| crystal | symmetry | functional | remark | result | observed |
|---|---|---|---|---|---|
| LaP₂ (lanthanum diphosphide) | P2₁/c | DFT (r2SCAN) | - | energy spacing of the two uppermost valence bands 0.54 eV | - |
| Ba₂MgAl₃Ge₄ | P-4m2 | DFT (r2SCAN) | - | bare Drude plasma energy 4.84 eV; minimum unscreened plasma energy over polarizations 1.01 eV; first (lowest) plasmon energy 12.57 eV; solar absorptance of an opaque sample 45 %; VLT (10 nm film) 22 %; spectral width of the indefinite-permittivity range 0.63 eV | - |
| rhombohedral graphite (C) | R-3m | r2SCAN+rVV10 | - | n(C 2p) per atom summed over filled states 2.9; DOS-weighted average of E − EF over occupied C 2p states -7.15 eV | - |
| ZnMnF6 | P-31c | r2SCAN+U | - | convex hull distance ΔE_hull 8 meV/atom; theoretical density 4.27 g/cc | - |
| Ca₃CuAl₃Sn₂ | P-62m | DFT (r2SCAN) | - | ⟨V_Bader⟩(Ca) 14.2 Å³; ⟨V_Bader⟩(Cu) 24.4 Å³; ⟨V_Bader⟩(Al) 19.8 Å³; ⟨V_Bader⟩(Sn) 38.8 Å³ | - |
| Ba₃GaSb₂O₉ | P-3m1 | DFT (r2SCAN) | - | wavelength at the reflectance minimum 550 nm; R_min at the reflectivity dip 4 % | - |
| Cd₄Al₆PoO₁₂ | I-43m | DFT (r2SCAN) | - | DOS effective mass md* of the conduction band 0.33 mₑ; 300 K effective density of conduction-band states NC 4.8e+18 per cm³; spacing of the two lowest CBs 2.58 eV; hole eff. mass 11 mₑ; DOS effective mass m*_DOS (holes) 27 mₑ; effective valence band density of states (300 K) 3.5e+21 per cm³ | - |
| La3In5S12 | Ia-3d | r2SCAN+rVV10 shifted to the HSE06 gap | - | long-wavelength limit of the optical refractive index n∞ 2.48; electronic dielectric constant 6.13; RI at 589 nm 2.65; direct absorption onset at α = 1 μm⁻¹ 2.64 eV; calculated absorption onset relative to the band gap 0.13 eV; direct absorption onset at α = 10 μm⁻¹ 3.36 eV | - |
| YBi₂InO₆ | P2₁/c | DFT (r2SCAN) | - | ⟨V_Bader⟩(Y) 12.2 Å³; ⟨V_Bader⟩(Bi) 18.1 Å³; ⟨V_Bader⟩(In) 11.7 Å³; ⟨V_Bader⟩(O) 13.9 Å³ | - |
| Yb₄As₃ | I-43d | r2SCAN+rVV10 | - | spontaneous magnetization 0.069 T; spin polarisation at the Fermi level -98 % | - |
| Sc₄SnGeC₂ | P-6m2 | DFT (r2SCAN) | metallic, and in good metals electrons carry most of the heat | B/G ratio 1.42; longitudinal wave velocity 6.57 km/s; shear wave velocity 3.96 km/s; average sound velocity 4.38 km/s; Debye temperature θD 503 K; amorphous limit of the lattice thermal conductivity 1.2 W/m·K | - |
| Mo₅CrGa₂ | P-4m2 | DFT (r2SCAN) | - | slope of ln(magnetic moment) vs. ln(volume) 5.09; incompressibility K 216 GPa | - |
| RhCuGe₂ | Pmc2₁ | DFT (r2SCAN) | - | interband contribution to ε2 at 3 eV 16; interband contribution to ε2 at 5 eV 12 | - |
| CrMnAs | P-62m | DFT (r2SCAN) | - | magnetic moment at the Cr site 3.52 Bohr magnetons; magnetic moment at the Mn site -3.60 Bohr magnetons | CrMnAs (Cu2Sb type, P4/nmm): ordered moment 0.41 μB (for Cr, M(I) site, mainly Cr), ordered moment 3.14 μB (for Mn, M(II) site, mainly Mn) |
| Ti₆SnN | R-3m | DFT (r2SCAN) | - | bare Drude plasma energy 2.39 eV; minimum unscreened plasma energy over polarizations 2.09 eV; first (lowest) plasmon energy 16.03 eV; solar absorptance of an opaque sample 43 %; VLT (10 nm film) 17 %; spectral width of the indefinite-permittivity range 0.00 eV | - |
| Al₂B₂₄C | Pnn2 | DFT (r2SCAN) | - | intraband plasma frequency 1.87 eV; square root of the mean-square Fermi velocity 2.52 ×10⁵ m/s; ρλ 39.6 ×10⁻¹⁶ Ω m²; lowest plasma frequency ωp 1.59 eV; ħω_p (max) 2.09 eV; resistivity scaling figure of merit ρλ for the best axis 32.3 ×10⁻¹⁶ Ω m² | - |